Q: What does hybrid DFT (HSE06) give for the (100) surface plane of tetragonal InGaWO6 (space group P-421m, #113) (4.7 Å film)?
A: The ionization potential is 8.7 eV.